Crystal	Space group	Theory	Average distance from P to its 5 nearest neighbors [Å]
AsCa2Ge2PRu4	Amm2, No. 38	DFT-r2SCAN	2.376
As3P5Ta4	P1, No. 1	DFT-r2SCAN	2.612